First-principles data

According to r2SCAN, Er on Zn's site in Zn4SeS3 [P-43m] (an ordered alloy) has a nearest-neighbour Er–S distance, charge state -1 of 2.56 Å and an Er off-site displacement, q = -1 of 0.24 Å.